Calculations on the reaction Ir(EtCp)(CO)2* + O* → Ir(CO)2* + cyclo[C(CH2CH3)(O)CHCHCHCH]* on Ir(111) precovered with 7.4 O per nm² (1.61 nm² cell) with rev-vdW-DF2 (remark: the barrier may be too low, as DFT didn't follow the whole path; DFT didn't follow the whole path) yield an Ir–C distance in the transition state, breaking bond of 2.34 Å, a forming C-O bond distance at the TS of 2.01 Å, a magnitude of the imaginary vibrational wavenumber at the saddle point, slab kept rigid of 273 cm-1, a net Bader charge on the adsorbate in the activated complex of -0.62 e and a zero-point energy correction to the forward activation energy of -0.07 eV.